DFT results

Calculations on Cd2SSe (R3m) (+3% biaxial strain in the (0001) plane, other dimensions held) with DFT (r2SCAN) yield a mean nearest-neighbour (NN) spacing of 2.622 angstrom, a shortest center-to-vertex distance in the S coordination polyhedron of 2.582 angstrom and a distance from sulfur to the furthest atom in its first coordination sphere of 2.637 angstrom.
With rVV10, we obtain for Ge2InSbSe5 (R3m, #160) (on the lattice of Ge2BiSbSe5) a mean nearest-neighbour (NN) spacing of 2.769 angstrom and an In-site bond length averaged over the 6 nearest neighbours of 2.884 angstrom.
With DFT-PBEsol, we obtain for KC2O2 (C2/m, #12) (on the lattice of RbC2O2) a mean nearest-neighbour (NN) spacing of 1.576 angstrom and a K-site bond length averaged over the 6 nearest neighbours of 2.886 angstrom.
With DFT (r2SCAN), we obtain for Ti2Ta (Cmcm, #63) (on the lattice of Ti2V) a mean nearest-neighbour (NN) spacing of 2.649 angstrom and a Ta-site bond length averaged over the 12 nearest neighbours of 2.833 angstrom.
Calculations on CaPtBN (P4/nmm, #129) (on the lattice of CaNiBN) with DFT-PBEsol yield a mean nearest-neighbour (NN) spacing of 1.792 angstrom and a Pt-site bond length averaged over the 4 nearest neighbours of 2.176 angstrom.
With hybrid DFT (HSE06), we obtain for InGa3P3As (R3m, #160) (-1.5% biaxial strain in the (0001) plane, other dimensions held) a mean nearest-neighbour (NN) spacing of 2.393 angstrom, a shortest center-to-vertex distance in the Ga coordination polyhedron of 2.359 angstrom and a distance from gallium to the furthest atom in its first coordination sphere of 2.427 angstrom.
With DFT (r2SCAN), we obtain for Cu3Sn4 (C2/m, #12) (+3.38% shear strain between [100] and [010]) a mean nearest-neighbour (NN) spacing of 2.659 angstrom, a shortest center-to-vertex distance in the Cu coordination polyhedron of 2.648 angstrom and a distance from copper to the furthest atom in its first coordination sphere of 2.857 angstrom.
With DFT (r2SCAN), we obtain for Ga2Se2Te (I41md) (+1% uniaxial strain along [001], other dimensions held) a mean nearest-neighbour (NN) spacing of 2.458 angstrom, a shortest center-to-vertex distance in the Se coordination polyhedron of 2.431 angstrom and a distance from selenium to the furthest atom in its first coordination sphere of 2.478 angstrom.
With DFT (r2SCAN), we obtain for Hf2TiRh (P4/mmm, #123) (on the lattice of Hf2ZrRh) a mean nearest-neighbour (NN) spacing of 2.907 angstrom and a Ti-site bond length averaged over the 14 nearest neighbours of 3.207 angstrom.
With DFT (r2SCAN), we obtain for LiO8 (Cm) (+4.5% shear strain between [010] and [100]) (remark: doubtful: two programs disagree under PBEsol) a mean nearest-neighbour (NN) spacing of 1.315 angstrom, a shortest center-to-vertex distance in the O coordination polyhedron of 1.210 angstrom and a distance from oxygen to the furthest atom in its first coordination sphere of 1.235 angstrom.
With DFT (r2SCAN), we obtain for NbAs (I41md) (+2.4% biaxial strain in the (100) plane, other dimensions held) a mean nearest-neighbour (NN) spacing of 2.665 angstrom, a shortest center-to-vertex distance in the As coordination polyhedron of 2.662 angstrom and a distance from arsenic to the furthest atom in its first coordination sphere of 2.676 angstrom.
With DFT-PBEsol, we obtain for CoPt (R-3m, #166) (on the lattice of RhPt) a mean nearest-neighbour (NN) spacing of 2.598 angstrom and a Co-site bond length averaged over the 12 nearest neighbours of 2.660 angstrom.
With DFT (r2SCAN), we obtain for InAl2PAs2 (I-4m2, #119) (-3% uniaxial strain along [110], other dimensions held) a mean nearest-neighbour (NN) spacing of 2.434 angstrom, a shortest center-to-vertex distance in the In coordination polyhedron of 2.581 angstrom and a distance from indium to the furthest atom in its first coordination sphere of 2.581 angstrom.
Calculations on MgTlAsCl6 (P312, #149) (on the lattice of MgTlSbCl6) with hybrid DFT (HSE06) yield a mean nearest-neighbour (NN) spacing of 2.622 angstrom and an As-site bond length averaged over the 6 nearest neighbours of 2.527 angstrom.
With DFT (r2SCAN), we obtain for Ba2CdCu (R3m, #160) (on the lattice of Ba2AgCu) a mean nearest-neighbour (NN) spacing of 3.065 angstrom and a Cd-site bond length averaged over the 3 nearest neighbours of 2.677 angstrom.
Calculations on BaSrBi2S5 (Cm) (+2.4% shear strain between [100] and [010]) with DFT (r2SCAN) yield a mean nearest-neighbour (NN) spacing of 2.814 angstrom, a shortest center-to-vertex distance in the Sr coordination polyhedron of 2.990 angstrom and a distance from strontium to the furthest atom in its first coordination sphere of 3.314 angstrom.
Calculations on ordered MgS0.5Te0.5 (R3m, #160) (+4.5% biaxial strain in the (0001) plane, other dimensions held) with DFT (r2SCAN) yield a mean nearest-neighbour (NN) spacing of 2.599 angstrom, a shortest center-to-vertex distance in the Te coordination polyhedron of 2.790 angstrom and a distance from tellurium to the furthest atom in its first coordination sphere of 2.836 angstrom.
With DFT (r2SCAN), we obtain for YCoAl2 (Cmcm, #63) (+1.5% uniaxial strain along [100], other dimensions held) a mean nearest-neighbour (NN) spacing of 2.535 angstrom, a shortest center-to-vertex distance in the Al coordination polyhedron of 2.457 angstrom and a distance from aluminum to the furthest atom in its first coordination sphere of 2.778 angstrom.
Calculations on CuGe2P3 (Imm2, #44) (on the lattice of CuSi2P3) with DFT (r2SCAN) yield a mean nearest-neighbour (NN) spacing of 2.216 angstrom and a Ge-site bond length averaged over the 4 nearest neighbours of 2.295 angstrom.
With DFT (r2SCAN), we obtain for zinc blende Si0.5Ge0.5 (F-43m, #216) (+3.6% biaxial strain in the (111) plane, other dimensions held) a mean nearest-neighbour (NN) spacing of 2.425 angstrom, a shortest center-to-vertex distance in the Ge coordination polyhedron of 2.425 angstrom and a distance from germanium to the furthest atom in its first coordination sphere of 2.470 angstrom.
With DFT (r2SCAN), we obtain for cubic Rb2GeF6 (Fm-3m) a mean nearest-neighbour (NN) spacing of 2.080 angstrom, a lattice parameter a of 8.493 angstrom and a Rb-site bond length averaged over the 12 nearest neighbours of 3.019 angstrom.
Calculations on MgSnZn2Te4 (I-4, #82) (on the lattice of CdSnZn2Te4) with DFT (r2SCAN) yield a mean nearest-neighbour (NN) spacing of 2.741 angstrom and a Mg-site bond length averaged over the 4 nearest neighbours of 2.837 angstrom.
With DFT (r2SCAN), we obtain for NaIn2I3 (Immm, #71) (-4.5% biaxial strain in the (010) plane, other dimensions held) a mean nearest-neighbour (NN) spacing of 3.188 angstrom, a shortest center-to-vertex distance in the Na coordination polyhedron of 3.086 angstrom and a distance from sodium to the furthest atom in its first coordination sphere of 3.425 angstrom.
With hybrid DFT (HSE06), we obtain for Al4As2PSb (I-4) (on the lattice of Ga4As2PSb) a mean nearest-neighbour (NN) spacing of 2.445 angstrom and an Al-site bond length averaged over the 4 nearest neighbours of 2.488 angstrom.